- an O vacancy with added F near the interface of amorphous HfO2 on amorphous InGa3Zn2O8, 1.0 Å into the amorphous HfO2 from interface 1: HSE06 (remark: one site in one model; includes a wider rearrangement of the stack; a lower structure may be missing; not checked against measurements) binding energy (positive if bound) relative to interstitial F 4.0 Å into the amorphous HfO2 (Fermi level at the VBM of amorphous InGa3Zn2O8) 0.98 eV, binding energy (positive if bound) relative to interstitial F 4.0 Å into the amorphous HfO2 (Fermi level at mid-gap of amorphous InGa3Zn2O8) 0.98 eV
- tetragonal BaTiO3 [#99], Nb dopant on a Ba site (Nb(Ba)): HSE06 (remark: the perfect host is probably unstable at 0 K; a further charge may be stable) highest stable charge 3 e, lowest stable charge 0.00 e
- 5-layer stack of InSe in AbbA BccB CaaC BccB CaaC stacking, sites lettered from the bottom, anions in capitals: LDA (remark: not checked against measurements; the LDA lacks long-range dispersion) interlayer binding energy (per interface) 10.19 meV/Å²
- HNMe2 adsorbed on bare 4H-SiC(11-20), coverage 0.93 per nm², intact: RPBE-D3//r2SCAN+rVV10 (remark: the same calculation in r2SCAN+rVV10 missed its lab check) adsorption energy (negative if bound) -2.10 eV
- wurtzite GaN [P63mc], Li on Ga's site next to S on N's site, charge 0, spin 1/2, about Cs symmetry: DD-PBE0 on HSE06 geometries net spin on all the Ga atoms -0.01 electrons, net spin on all the Li atoms 0.03 electrons, net spin on all the N atoms 0.95 electrons, net spin on all the S atoms 0.03 electrons
- gaseous InF(NH2)2, name: diamidofluoroindium: binary-encounter-Bethe (BEB) theory on G0W0 levels//ωB97X-D3(BJ) (remark: not checked against measurements) electron-impact ionization rate coefficient (Maxwellian electrons, kT = 2 eV) 2.2e-16 m³/s, electron-impact ionization rate coefficient (Maxwellian electrons, kT = 3 eV) 1.9e-15 m³/s, electron-impact ionization rate coefficient (Maxwellian electrons, kT = 5 eV) 1.2e-14 m³/s, electron-impact ionization rate coefficient (Maxwellian electrons, kT = 10 eV) 6.7e-14 m³/s
- amorphous Ga-Zn oxide (Ga:Zn = 1:5), Zn atom (bonded to 4 O; 3.71 Å from the defect) at an O vacancy holding two H (charge 0; as two H on metals; the missing O was bonded to 4 Zn; nearest metals Zn at 1.6 Å, Zn at 2.1 Å, Zn at 2.1 Å, Zn at 2.7 Å and Zn at 3.5 Å): HSE06 on r2SCAN geometries (remark: such values missed their lab check; a learned potential made the glass; includes a lasting rearrangement of the glass) quadrupole coupling C_Q of ⁶⁷Zn 10.2 MHz
- hexagonal Hf [#194], substitutional Fe atom (Fe(Hf)): optB86b-vdW on r2SCAN geometries (remark: not checked against measurements) solution energy (against bulk Fe) 1.02 eV
- clean (110) facet of GaP, etch step *PH2 + *PH → *P + PH3(g) (PH3 forming from PH2 and a neighbouring PH; once the site has reacted with 3 HCl), 1.25 nm² cell: r2SCAN+rVV10 (remark: not checked against measurements; a better way to the gas may need less; the product's form varies between like surfaces) desorption energy of the gaseous product 1.03 eV
- gas-phase protolysis NbCp(CO)4 + CH3OH → Nb(CH3O)(CO)4 + CpH: ωB97X-D3(BJ) reaction entropy at 298 K and 1 bar 14.1 J/(mol K), zero-point contribution to the reaction enthalpy -3.9 kJ/mol
- wurtzite AlN, H-Mg pair (H(i)–Mg(Al)), charge +1, spin 1/2, about Cs symmetry, nucleus: Al with 4 N at 1.89 Å, 2.9 Å from the atom with the most spin: PBEsol on HSE06 geometries quadrupole coupling eQVzz/h of ²⁷Al 1.34 MHz, net spin on the atom (in its Voronoi cell) -0.002 electrons
- bare monoclinic-phase ZrO2 (-111) substrate, Si atom (bonded to 3 Cl and Si) of intact adsorbed Si2Cl6, coverage 0.75 per nm²: r2SCAN ΔSCF on r2SCAN+rVV10 geometries (remark: not checked against measurements; at best metastable, as a reacted form is lower) core-level Si 2p3/2 binding-energy shift (relative to Si bonded to 3 Cl and Si in gaseous Si2Cl6) -1.68 eV, initial-state part of the Si 2p3/2 shift (relative to Si bonded to 3 Cl and Si in gaseous Si2Cl6) -0.56 eV, final-state (screening) part of the Si 2p3/2 shift (relative to Si bonded to 3 Cl and Si in gaseous Si2Cl6) -1.12 eV